Simulation summary

MACE-MPA-0 (machine-learned potential) run on CuNbRu2 (space group P4/mmm) (remark: doubtful: it relaxed to a cell whose proportions differ from the given one's by over 8%) finished: min. optical phonon freq. at Γ (imag. as negative) = 110.1 cm-1
PET-MAD-S 1.6 (machine-learned potential) run on SiGe5Sb8 (space group Cc) finished: min. optical phonon freq. at Γ (imag. as negative) = 22.42 cm-1
PET-OMAD-S (machine-learned potential) run on Cu2SnTe3 (space group Imm2), (010)-plane biaxial strain: +1% finished: min. optical phonon freq. at Γ (imag. as negative) = 41.18 cm-1
DFT-PBEsol run on InBPSb (space group P21/m) finished: min. optical phonon freq. at Γ (imag. as negative) = -179.8 cm-1
Stillinger-Weber (force field) run on Cd6S3SeTe2 (space group P3m1) finished: min. optical phonon freq. at Γ (imag. as negative) = 33.30 cm-1
HSE12 run on CuO3Sr2 (space group Immm), (001)-plane biaxial strain: +2.4% finished: min. optical phonon freq. at Γ (imag. as negative) = 114.5 cm-1
WC run on AlO6Pb2Ta (space group Fm-3m) finished: min. optical phonon freq. at Γ (imag. as negative) = 77.05 cm-1
DFT-PBEsol run on Ta2RuN (space group P-6m2) finished: min. optical phonon freq. at Γ (imag. as negative) = -84.78 cm-1